SrBi<sub>4</sub>S<sub>7</sub> (Cm, No. 8) | r2SCAN+rVV10 | density of states effective mass for electrons 0.58 mₑ | effective conduction band density of states (300 K) 1.1e+19 cm⁻³ | splitting between the lowest and second-lowest conduction bands 0.59 eV | effective mass (holes) 0.91 mₑ | valence band DOS mass 1.4 mₑ | effective density of states at the valence band edge at 300 K 4.1e+19 cm⁻³
layered LiRhO2 (R-3m) | r²SCAN | density of states effective mass for electrons 4.1 mₑ | effective conduction band density of states (300 K) 2.1e+20 cm⁻³ | splitting between the lowest and second-lowest conduction bands 0.76 eV | effective mass (holes) 3.8 mₑ | valence band DOS mass 12 mₑ | effective density of states at the valence band edge at 300 K 1e+21 cm⁻³
La<sub>2</sub>MgN<sub>2</sub>I<sub>2</sub> (I4/mmm, No. 139) | r2SCAN+rVV10 | density of states effective mass for electrons 0.71 mₑ | effective conduction band density of states (300 K) 1.5e+19 cm⁻³ | splitting between the lowest and second-lowest conduction bands 0.60 eV | effective mass (holes) 1.0 mₑ | valence band DOS mass 2.1 mₑ | effective density of states at the valence band edge at 300 K 7.4e+19 cm⁻³
CaPa(PO<sub>4</sub>)<sub>2</sub> (P-1, No. 2) | r²SCAN | density of states effective mass for electrons 14 mₑ | effective conduction band density of states (300 K) 1.4e+21 cm⁻³ | separation between the lowest conduction band and the next one of the same spin 0.01 eV | E<sub>CBM</sub>(opposite spin) − E<sub>CBM</sub> 0.59 eV | valence band DOS mass 15 mₑ | effective density of states at the valence band edge at 300 K 1.4e+21 cm⁻³
C8H8CdN6S2 (P21/c) | r2SCAN+rVV10 | density of states effective mass for electrons 2.8 mₑ | effective conduction band density of states (300 K) 1.2e+20 cm⁻³ | splitting between the lowest and second-lowest conduction bands 0.00 eV | effective mass (holes) 3.7 mₑ | valence band DOS mass 7.3 mₑ | effective density of states at the valence band edge at 300 K 5e+20 cm⁻³
K<sub>2</sub>Ag<sub>2</sub>PuS<sub>4</sub> (C2/m, No. 12) | r²SCAN | density of states effective mass for electrons 8.5 mₑ | effective conduction band density of states (300 K) 6.2e+20 cm⁻³ | separation between the lowest conduction band and the next one of the same spin 0.10 eV | effective mass (holes) 1.9 mₑ | valence band DOS mass 4.8 mₑ | effective density of states at the valence band edge at 300 K 2.6e+20 cm⁻³
A-site-ordered spinel LiFeCr<sub>4</sub>O<sub>8</sub> | r2SCAN+U | density of states effective mass for electrons 9.5 mₑ | effective conduction band density of states (300 K) 7.3e+20 cm⁻³ | separation between the lowest conduction band and the next one of the same spin 0.00 eV | E<sub>CBM</sub>(opposite spin) − E<sub>CBM</sub> 1.44 eV | effective mass (holes) 3.9 mₑ | valence band DOS mass 4.3 mₑ
Na<sub>3</sub>DyY<sub>2</sub>S<sub>6</sub> (C2/m, No. 12) | r²SCAN | density of states effective mass for electrons 1.4 mₑ | effective conduction band density of states (300 K) 4.2e+19 cm⁻³ | splitting between the lowest and second-lowest conduction bands 0.41 eV | effective mass (holes) 1.1 mₑ | valence band DOS mass 2.2 mₑ | effective density of states at the valence band edge at 300 K 8e+19 cm⁻³
Rb<sub>3</sub>NbF<sub>7</sub> (Cm, No. 8) | r²SCAN | density of states effective mass for electrons 23 mₑ | effective conduction band density of states (300 K) 2.7e+21 cm⁻³ | separation between the lowest conduction band and the next one of the same spin 1.11 eV | E<sub>CBM</sub>(opposite spin) − E<sub>CBM</sub> 0.58 eV | valence band DOS mass 19 mₑ | effective density of states at the valence band edge at 300 K 2e+21 cm⁻³
NiGaCr4Se8 (F-43m) | r²SCAN | density of states effective mass for electrons 0.93 mₑ | effective conduction band density of states (300 K) 2.2e+19 cm⁻³ | separation between the lowest conduction band and the next one of the same spin 0.24 eV | effective mass (holes) 1.5 mₑ | valence band DOS mass 2.4 mₑ | effective density of states at the valence band edge at 300 K 9.1e+19 cm⁻³
PrZnSbO (P4/nmm) | r²SCAN | density of states effective mass for electrons 0.31 mₑ | effective conduction band density of states (300 K) 4.4e+18 cm⁻³ | splitting between the lowest and second-lowest conduction bands 1.03 eV | effective mass (holes) 0.35 mₑ | valence band DOS mass 2.5 mₑ | effective density of states at the valence band edge at 300 K 1e+20 cm⁻³
Ba<sub>2</sub>BiCl (R-3m, No. 166) | r2SCAN+rVV10 | density of states effective mass for electrons 1.0 mₑ | effective conduction band density of states (300 K) 2.6e+19 cm⁻³ | splitting between the lowest and second-lowest conduction bands 1.99 eV | effective mass (holes) 1.7 mₑ | valence band DOS mass 2.7 mₑ | effective density of states at the valence band edge at 300 K 1.1e+20 cm⁻³
Tl2U3NpO12 (R-3m) | r²SCAN | density of states effective mass for electrons 6.9 mₑ | effective conduction band density of states (300 K) 4.5e+20 cm⁻³ | separation between the lowest conduction band and the next one of the same spin 0.02 eV | E<sub>CBM</sub>(opposite spin) − E<sub>CBM</sub> 0.02 eV | valence band DOS mass 15 mₑ | effective density of states at the valence band edge at 300 K 1.5e+21 cm⁻³
KLaZnS<sub>3</sub> (Pnma, No. 62) | r²SCAN | density of states effective mass for electrons 2.3 mₑ | effective conduction band density of states (300 K) 8.5e+19 cm⁻³ | splitting between the lowest and second-lowest conduction bands 0.00 eV | effective mass (holes) 1.5 mₑ | valence band DOS mass 2.4 mₑ | effective density of states at the valence band edge at 300 K 9.5e+19 cm⁻³
KCeAuSe<sub>3</sub> (Cmcm, No. 63) | r2SCAN+rVV10 | density of states effective mass for electrons 33 mₑ | effective conduction band density of states (300 K) 4.8e+21 cm⁻³ | splitting between the lowest and second-lowest conduction bands 0.00 eV | effective mass (holes) 1.3 mₑ | valence band DOS mass 3.0 mₑ | effective density of states at the valence band edge at 300 K 1.3e+20 cm⁻³
Ba<sub>3</sub>MgUS<sub>6</sub> (R-3c, No. 167) | r2SCAN+rVV10 | density of states effective mass for electrons 8.8 mₑ | effective conduction band density of states (300 K) 6.6e+20 cm⁻³ | separation between the lowest conduction band and the next one of the same spin 0.00 eV | E<sub>CBM</sub>(opposite spin) − E<sub>CBM</sub> 0.63 eV | effective mass (holes) 1.5 mₑ | valence band DOS mass 1.5 mₑ
CdC<sub>5</sub>ONH<sub>5</sub>Cl<sub>2</sub> (C2/c, No. 15) | r2SCAN+rVV10 | density of states effective mass for electrons 6.5 mₑ | effective conduction band density of states (300 K) 4.1e+20 cm⁻³ | splitting between the lowest and second-lowest conduction bands 0.40 eV | effective mass (holes) 4.1 mₑ | valence band DOS mass 5.0 mₑ | effective density of states at the valence band edge at 300 K 2.8e+20 cm⁻³
Na2LiNpO4 (P2/m) | r²SCAN | density of states effective mass for electrons 18 mₑ | effective conduction band density of states (300 K) 2e+21 cm⁻³ | separation between the lowest conduction band and the next one of the same spin 0.12 eV | E<sub>CBM</sub>(opposite spin) − E<sub>CBM</sub> 0.46 eV | effective mass (holes) 21 mₑ | valence band DOS mass 18 mₑ
K2NaRuCl6 (C2/m) | r2SCAN+rVV10 | density of states effective mass for electrons 2.5 mₑ | effective conduction band density of states (300 K) 1e+20 cm⁻³ | separation between the lowest conduction band and the next one of the same spin 1.60 eV | E<sub>CBM</sub>(opposite spin) − E<sub>CBM</sub> 1.15 eV | effective mass (holes) 3.5 mₑ | valence band DOS mass 2.4 mₑ
RbMnScTe<sub>3</sub> (Cmcm, No. 63) | r2SCAN+rVV10 | density of states effective mass for electrons 3.2 mₑ | effective conduction band density of states (300 K) 1.4e+20 cm⁻³ | separation between the lowest conduction band and the next one of the same spin 0.01 eV | effective mass (holes) 0.69 mₑ | valence band DOS mass 0.99 mₑ | effective density of states at the valence band edge at 300 K 2.5e+19 cm⁻³
C<sub>9</sub>H<sub>17</sub>NO<sub>2</sub> (P-1, No. 2) | r2SCAN+rVV10 | density of states effective mass for electrons 9.3 mₑ | effective conduction band density of states (300 K) 7.2e+20 cm⁻³ | splitting between the lowest and second-lowest conduction bands 0.01 eV | effective mass (holes) 11 mₑ | valence band DOS mass 8.5 mₑ | effective density of states at the valence band edge at 300 K 6.2e+20 cm⁻³
CsIn<sub>3</sub>Cl<sub>8</sub> (P-3m1, No. 164) | r2SCAN+rVV10 | density of states effective mass for electrons 0.54 mₑ | effective conduction band density of states (300 K) 1e+19 cm⁻³ | splitting between the lowest and second-lowest conduction bands 1.10 eV | effective mass (holes) 5.5 mₑ | valence band DOS mass 6.6 mₑ | effective density of states at the valence band edge at 300 K 4.3e+20 cm⁻³
K<sub>3</sub>Na<sub>3</sub>NiF<sub>8</sub> (R-3m, No. 166) | r2SCAN+U | density of states effective mass for electrons 5.6 mₑ | effective conduction band density of states (300 K) 3.4e+20 cm⁻³ | separation between the lowest conduction band and the next one of the same spin 0.06 eV | E<sub>CBM</sub>(opposite spin) − E<sub>CBM</sub> 0.01 eV | valence band DOS mass 28 mₑ | effective density of states at the valence band edge at 300 K 3.6e+21 cm⁻³
CsYSe<sub>4</sub> (P4/nbm, No. 125) | r2SCAN+rVV10 | density of states effective mass for electrons 2.0 mₑ | effective conduction band density of states (300 K) 7e+19 cm⁻³ | splitting between the lowest and second-lowest conduction bands 0.31 eV | effective mass (holes) 0.46 mₑ | valence band DOS mass 1.1 mₑ | effective density of states at the valence band edge at 300 K 3e+19 cm⁻³
CaMg<sub>2</sub>SbAs (P3m1, No. 156) | r2SCAN+rVV10 | density of states effective mass for electrons 1.5 mₑ | effective conduction band density of states (300 K) 4.5e+19 cm⁻³ | splitting between the lowest and second-lowest conduction bands 1.05 eV | effective mass (holes) 0.55 mₑ | valence band DOS mass 1.0 mₑ | effective density of states at the valence band edge at 300 K 2.7e+19 cm⁻³
Ba2SrNpO6 (P21/c) | r²SCAN | density of states effective mass for electrons 15 mₑ | effective conduction band density of states (300 K) 1.5e+21 cm⁻³ | separation between the lowest conduction band and the next one of the same spin 0.00 eV | valence band DOS mass 33 mₑ | effective density of states at the valence band edge at 300 K 4.8e+21 cm⁻³ | VB1–VB2 splitting in the spin channel of the VBM 0.00 eV
Nb2RuPtSn2 (I-42d) | r²SCAN | density of states effective mass for electrons 0.67 mₑ | effective conduction band density of states (300 K) 1.4e+19 cm⁻³ | splitting between the lowest and second-lowest conduction bands 0.00 eV | effective mass (holes) 1.2 mₑ | valence band DOS mass 3.9 mₑ | effective density of states at the valence band edge at 300 K 2e+20 cm⁻³
NaIn<sub>3</sub>S<sub>5</sub> (Pbam, No. 55) | r²SCAN | density of states effective mass for electrons 0.22 mₑ | effective conduction band density of states (300 K) 2.6e+18 cm⁻³ | splitting between the lowest and second-lowest conduction bands 0.41 eV | effective mass (holes) 2.4 mₑ | valence band DOS mass 6.2 mₑ | effective density of states at the valence band edge at 300 K 3.9e+20 cm⁻³
Ba<sub>2</sub>PtAmO<sub>6</sub> (C2/m, No. 12) | r²SCAN | density of states effective mass for electrons 5.0 mₑ | effective conduction band density of states (300 K) 2.8e+20 cm⁻³ | separation between the lowest conduction band and the next one of the same spin 0.17 eV | E<sub>CBM</sub>(opposite spin) − E<sub>CBM</sub> 0.08 eV | effective mass (holes) 5.3 mₑ | valence band DOS mass 3.4 mₑ
Rb<sub>2</sub>Cd<sub>2</sub>Te<sub>2</sub>Se (C2/m, No. 12) | r2SCAN+rVV10 | density of states effective mass for electrons 0.31 mₑ | effective conduction band density of states (300 K) 4.2e+18 cm⁻³ | splitting between the lowest and second-lowest conduction bands 0.79 eV | effective mass (holes) 1.0 mₑ | valence band DOS mass 2.4 mₑ | effective density of states at the valence band edge at 300 K 9.3e+19 cm⁻³
Sr3La2UAs6 (C2/m) | r2SCAN+rVV10 | density of states effective mass for electrons 15 mₑ | effective conduction band density of states (300 K) 1.4e+21 cm⁻³ | splitting between the lowest and second-lowest conduction bands 0.13 eV | effective mass (holes) 1.3 mₑ | valence band DOS mass 2.8 mₑ | effective density of states at the valence band edge at 300 K 1.2e+20 cm⁻³
Pb<sub>3</sub>Ga<sub>3</sub>SbSi<sub>2</sub>O<sub>14</sub> (P321, No. 150) | r²SCAN | density of states effective mass for electrons 0.53 mₑ | effective conduction band density of states (300 K) 9.6e+18 cm⁻³ | splitting between the lowest and second-lowest conduction bands 1.62 eV | effective mass (holes) 1.9 mₑ | valence band DOS mass 2.7 mₑ | effective density of states at the valence band edge at 300 K 1.1e+20 cm⁻³